Computed values

crystal	system	method	remark	average H–Y bond length over 3 bonds to the defect H [Å]	net μ_spin [μB]
cubic yttrium(III) oxide	V_O–H_i center, charge state +1, C1 symmetry	r²SCAN	the H fills the vacancy	2.372	0